DFT results

| compound | space group | system | functional | remark | net p spin on the atom (in its PAW sphere) [electrons] |
|---|---|---|---|---|---|
| monoclinic HfO2 | P2_1/c, no. 14 | La_Hf center, charge +2, spin 3/2, about C1 symmetry, nucleus: O with 1 O at 2.09 Å and 4 Hf at 2.20 to 2.45 Å, 8.04 Å from the atom with the most spin | DFT-HSE06 | a lower, rearranged state exists | 0.389 |